First-principles data

Q: What does r2SCAN on HSE06 geometries give for the point defect Re$_\text{Al}$ in AlN (charge +3, spin 1/2, about Cs symmetry, nucleus: Al with 4 N at 1.85 to 2.01 Å, 3.22 Å from the atom with the most spin, mean of 2 alike) (remark: the isotropic part lacks core polarization)?
A: The isotropic hyperfine parameter a for ²⁷Al is 8.07 MHz and the ²⁷Al dipolar hyperfine coupling b (A$_{∥}$ = a$_{iso}$ + 2b) is 1.15 MHz.

Task: estimate the transition-state theory with Eckart tunneling on CCSD(T)//ωB97X-D3(BJ) result for the homogeneous gas reaction in which Rh(CH$_{2}$CHCH$_{2}$)(CO)$_{2}$ oxidatively adds GeH$_{4}$ to afford RhH(CH$_{2}$CHCH$_{2}$)(GeH$_{3}$)(CO)$_{2}$ (remark: the same calculation in ωB97M-V missed its lab check on rates; part of the path wasn't followed, so the barrier may be higher; may be far slower at low pressure; its basis overbinds saddles with such heavy atoms, so the barrier is probably too low).
Answer: base-10 logarithm of the limiting high-pressure rate constant k$_{∞}$ in cm³ molecule⁻¹ s⁻¹ at 100 °C -14.3, base-10 logarithm of the limiting high-pressure rate constant k$_{∞}$ in cm³ molecule⁻¹ s⁻¹ at 200 °C -14.2, base-10 logarithm of the limiting high-pressure rate constant k$_{∞}$ in cm³ molecule⁻¹ s⁻¹ at 300 °C -14.1 and base-10 logarithm of the limiting high-pressure rate constant k$_{∞}$ in cm³ molecule⁻¹ s⁻¹ at 400 °C -14.0

Task: estimate the rev-vdW-DF2//r2SCAN+rVV10 result for chlorine-modified α-quartz SiO$_{2}$(0001), obtained from the bare siloxane-terminated surface by replacing 7.0 O/nm² with 2 Cl apiece (simulation cell with a 1.44 nm² cross-section parallel to the surface) (remark: a rebuilt layer, which a real surface needn't reach).
Answer: vacuum-level shift ΔE$_{vac}$ from the unmodified surface, with the slab-interior potential as reference 0.06 eV

Q: What does DD-r2SCAN give for the point defect Cr$_\text{B}$ in cubic BAs (lowest formation energy configuration for each q) (remark: not checked against measurements)?
A: The relaxation volume (charge state -1, electron reservoir at the VBM) is 17.0 Å³, the relaxation volume of the defect with charge -1, electron chemical potential at the CBM is 18.0 Å³, the gradient of formation energy against tensile biaxial strain, (001) plane, charge -1, p-type limit (E$_{F}$ at VBM) is -236 meV/%, the strain derivative of the defect formation energy for uniaxial stress along [110] (tensile strain positive), charge state -1, E$_{F}$ at the VBM, minimum over defect orientations is -155 meV/% and the upper limit over orientations of the formation energy vs. tensile strain slope, uniaxial stress along [110], charge -1, Fermi energy at the valence band edge is -77 meV/%.

Q: What does r2SCAN give for the V-O pair (V on Cu's site and interstitial O) in Cu (Fm-3m) (108-site supercell) (remark: not checked against measurements; only an order of magnitude, with no vibrational entropy)?
A: The equilibrium log₁₀[c$_{pair}$/(c$_{1}$ c$_{2}$)] in dilute solution at 100 °C (c$_{1}$ and c$_{2}$ for unpaired atoms, all concentrations per host atom) is 14.8 and the equilibrium log₁₀[c$_{pair}$/(c$_{1}$ c$_{2}$)] in dilute solution at 400 °C (c$_{1}$ and c$_{2}$ for unpaired atoms, all concentrations per host atom) is 8.5.

Task: estimate the HSE06 result for Al on Si's site next to Ti on Hf's site in HfSiO4 (I41/amd) (charge +1, spin 1, about C1 symmetry, nucleus: O with 1 Al at 1.80 Å and 2 Hf at 2.20 to 2.36 Å, with the most spin).
Answer: N$_{p}$↑ − N$_{p}$↓ in the atom's PAW sphere 0.669 electrons

Q: What does PW6B95-D3(BJ)//ωB97X-D3(BJ) give for the gas-phase protolysis Rh(C2H4)2(acac) + HBr → Rh(C2H4)2Br + Hacac (Hacac: acetylacetone (enol), acac: acetylacetonate) (remark: the same calculation in ωB97M-V missed its lab check on transition metals' reaction enthalpies)?
A: The ΔH of reaction at 298 K is 32.8 kJ mol⁻¹.

Task: estimate the HSE06 on r2SCAN geometries result for an additional tin atom in the amorphous Zr$_{2}$Al$_{2}$O$_{7}$ matrix (net charge 0, mean of per-cell minimum-energy sites) (remark: not checked against measurements; a learned potential made the glass; charge or spin leaves the guest in some cells).
Answer: E$_{sol}$ (ref. free Sn atom) 0.17 eV

Task: estimate the rev-vdW-DF2 with HSE06 band edges result for the point defect W$_\text{Cd}$ in ordered Mg$_{0.75}$Cd$_{0.25}$Te (P-43m) (chemically ordered alloy, elemental reservoirs (Δμ$_{i}$ = 0 for all species)) (remark: not checked against measurements).
Answer: defect formation energy at mid-gap 4.76 eV and equilibrium charge state for a mid-gap Fermi level 1 e

Q: What does ωB97M-V/C-PCM//B3LYP-D4 give for the aqueous cleavage of the Zr-N bond of ZrF3-NHZr(OH)3 (a cluster model of the oxidised surface of a nitride of Zr) by acid hydrolysis with H3O⁺ (3 further explicit waters, etchant at 1 mol/L, hydrolysis) (remark: this method missed its lab check; includes the metal's uptake of water; the metal may hold too few waters; forms with a further bridge, which can be much lower, were left out)?
A: The Gibbs energy change ΔG for forming the prereaction complex from the separated reactants at 25 °C is -232.4 kJ mol⁻¹ and the free-energy level of the transition state relative to the separated reactants, Zr-N bond scission with H transfer, 25 °C is -156.2 kJ mol⁻¹.

Q: What does r2SCAN give for Si at the coincidence interface of Ir(111) with TiN(001) (one solute atom per 1.02 nm², matched at 16:11 surface cells, rotated by 4.3°, TiN strained by 3.6% and 0.3%) (remark: not checked against measurements; an idealized interface, with no sites tried inside the TiN)?
A: The surface segregation energy, substitutional solute in bulk Ir to the TiN fracture surface, negative if bound is 1.15 eV.

Q: What does rev-vdW-DF2 give for adsorbed Rh(cyclo-CCHCHCHCH) on the (100) facet of rhodium (remark: this method missed its lab check; an adsorbate's ring lies on the surface, and has nearly left its metal)?
A: The E$_{form}$ (ref. Rh(s), CH$_{4}$(g), H$_{2}$(g)) is 4.83 eV.

Q: What does PBEsol give for perovskite BaZrO3 with 1 Sc for Zr and 1 Nb for Zr in 8 formula units (lowest arrangement found, stress-free, space group C2/m, pseudocubic axes a ≤ b ≤ c, single domain at 0 K and fixed strain) (remark: the same calculation in r2SCAN+rVV10 missed its lab check)?
A: The smallest eigenvalue of the static dielectric tensor is 58.0, the intermediate principal component of the diagonalized static dielectric tensor is 75.0 and the ε$_{static}$ (largest eigenvalue) is 85.7.

Task: estimate the r2SCAN+rVV10 result for a substrate-free HfO$_{2}$ film with a thickness of 8 cation layers, cut parallel to the (101) plane of the polar Pca21 crystal (polar axis along c, 3 HF adsorbed on each surface per 36 Å² cell) (remark: not checked against measurements; it may have no barrier to the lower form; only metastable).
Answer: cation interlayer relaxation Δd_7,8 vs. bulk (counted from the P+ surface) 4.8 %

Q: What does HISS give for interstitial O near the interface of amorphous HfO2 on amorphous InGa3Zn2O8 (0.1 Å into the amorphous HfO2 from interface 2, bonded to 1 Hf + 2 O at charge +2, bonded to 2 Hf + 1 In at charge -2) (remark: one site in one model; the same calculation in HSE06 missed its lab check)?
A: The +2/+1 CTL referenced to the VBM of amorphous InGa$_{3}$Zn$_{2}$O$_{8}$ is 1.18 eV and the +1/0 CTL referenced to the VBM of amorphous InGa$_{3}$Zn$_{2}$O$_{8}$ is 1.17 eV.

Task: estimate the LAK on r2SCAN geometries result for an O atom (bonded to 1 In and 2 Ga; 2.62 Å from the defect) at interstitial H (charge -1; as H on metal; nearest metals In at 1.8 Å, Ga at 2.5 Å, Ga at 2.7 Å, Ga at 2.9 Å and Ga at 3.0 Å) in non-crystalline In-Ga oxide of metal composition In:Ga = 1:5 (remark: such values missed their lab check; a learned potential made the glass; usually not the lowest form at this charge).
Answer: nuclear quadrupole coupling constant C_Q of ¹⁷O 4.97 MHz

Q: What does r2SCAN ΔSCF on r2SCAN+rVV10 geometries give for an F atom (bonded to B; one of 2 alike) of intact adsorbed BF3 on bare, unpassivated (101) surface of the anatase polymorph of TiO$_{2}$ (adsorbate coverage of 0.86 per nm²) (remark: its lab check passed, but had no case like this)?
A: The BE(F 1s) relative to E$_{vac}$ of the surface prior to adsorption (single-line experimental calibration) is 690.94 eV.

Q: What does r2SCAN-D4/SMD//B3LYP-D4 give for aqueous-phase rupture of the Si–O linkage by the HF/H$_{3}$O⁺ pair in aluminum silicate modeled as the cluster Si(OH)$_{3}$-OAl(OH)$_{2}$(H$_{2}$O) (extra explicit H2O: 3, etchant: 1 mol/L, preassociated, mechanism: associative) (remark: this method missed its lab check; includes the metal's uptake of water; the metal may hold too few waters; forms with a further bridge, which can be much lower, were left out)?
A: The Gibbs energy change ΔG for forming the prereaction complex from the separated reactants at 25 °C is -67.8 kJ mol⁻¹, the ΔG‡(TS1) vs. separated reactants (Si–F formation, 25 °C) is -17.0 kJ mol⁻¹, the G(first intermediate, adduct) − G(separated reactants) at 25 °C is -27.2 kJ mol⁻¹, the Gibbs free energy of TS2 (2 H transfers) relative to the separated reactants at 25 °C is -21.3 kJ mol⁻¹, the relative free energy at 25 °C of the adduct formed as the second intermediate, with the sum of the isolated reactants set to zero is -44.8 kJ mol⁻¹ and the Gibbs energy ΔG of the Si–O bond-breaking transition state TS3 at 25 °C referenced to infinitely separated reactants is -20.5 kJ mol⁻¹.

Q: What does PBEsol give for Ni3Al (Pm-3m) (L12 structure, in shear on (111) along [11-2], other stresses relaxed) (remark: past the first instability in PBEsol)?
A: The volume strain ε$_{V}$ under 14% applied shear strain is 0.1 %, the volume strain ε$_{V}$ under 17.5% applied shear strain is 0.2 %, the volume strain ε$_{V}$ under 21% applied shear strain is 0.3 % and the volume strain ε$_{V}$ under 24.5% applied shear strain is 0.4 %.

Q: What does r2SCAN+rVV10 give for a substrate-free ZrO$_{2}$ film with a thickness of 5 cation layers, cut parallel to the (111) plane of the polar Pca21 crystal (polar along c, each face carrying 2 NH in place of 2 O per 46 Å²) (remark: not checked against measurements)?
A: The cation interlayer relaxation Δd_2,3 vs. bulk (counted from the P+ surface) is 0.4 %, the cation interlayer relaxation Δd_3,4 vs. bulk (counted from the P+ surface) is -0.6 % and the cation interlayer relaxation Δd_4,5 vs. bulk (counted from the P+ surface) is -0.2 %.

Task: estimate the LAK on r2SCAN geometries result for Sb-site-doped InSb (F-43m) with 2.3×10²⁰ Ge atoms per cm³ (1.56% of that sublattice) (periodic doping, neutral charge state, lattice vectors held at pristine r2SCAN+rVV10 values, SOC off) (remark: the same calculation in HSE06 missed its lab check).
Answer: theoretical shift in band-gap energy when the undoped host is given as many holes, balanced by a uniform negative background charge -0.001 eV, absorption-edge blueshift for the pristine host with as many holes and a uniform compensating background 0.268 eV, optical effective mass of the undoped host with the same number of holes in a jellium background 0.371 mₑ and unscreened plasma energy of the pristine host with as many holes and a uniform compensating background charge 0.915 eV

Task: estimate the HSE06 result for a Zn$_\text{In}$-Mo$_\text{In}$ pair in cubic In$_{2}$O$_{3}$ (lowest formation energy configuration for each q) (remark: the supercell may bias an open shell's anisotropy; not checked against measurements).
Answer: change in charged-state formation energy at E$_{F}$ = VBM, q = +1, hydrostatic ΔV/V = -1.5% -100 meV, change in charged-state formation energy at E$_{F}$ = VBM, q = +1, hydrostatic ΔV/V = +1.5% 86 meV, formation energy shift for q = +1 at E$_{F}$ = E$_{V}$ under -2% in-plane biaxial strain on (001), energetically preferred orientation -147 meV, formation energy shift for q = +1 at E$_{F}$ = E$_{V}$ under +2% in-plane biaxial strain on (001), energetically preferred orientation 101 meV, strain-induced shift in formation energy for the lowest-energy defect orientation, uniaxial stress along [110], -1% strain, q = +1, E$_{F}$ = E$_{VBM}$ -35 meV and strain-induced shift in formation energy for the lowest-energy defect orientation, uniaxial stress along [110], +1% strain, q = +1, E$_{F}$ = E$_{VBM}$ 6 meV

Task: estimate the r2SCAN+rVV10 on rescaled r2SCAN geometries result for diffusion of interstitial B in Nb (Im-3m) (remark: the same calculation in r2SCAN missed its lab check on diffusivities).
Answer: 3D migration energy barrier E$_{m}$ without zero-point correction 0.86 eV and activation energy for three-dimensional migration including r2SCAN zero-point energy 0.83 eV

Q: What does DD-PBE0 on HSE06 geometries give for a H$_\text{i}$-Ca$_\text{Al}$ pair in sapphire (Al$_{2}$O$_{3}$) (charge +2, spin 1, about C1 symmetry, nucleus: Ca with 6 O at 2.08 to 2.42 Å, part of the defect, 4.11 Å from the atom with the most spin)?
A: The ⁴³Ca quadrupolar coupling constant C$_{Q}$ is 4.96 MHz and the site spin magnetisation (Voronoi-cell integration) is 0.027 electrons.